DFT results

ZnGeAsP in #9, phosphorus vacancy defect (VP); r2SCAN with HSE06 band edges; unpaired-spin count for q = +1: 0.00; unpaired-spin count for q = 0: 1; unpaired-spin count for q = -1: 0.00; unpaired-spin count for q = -3: 0.00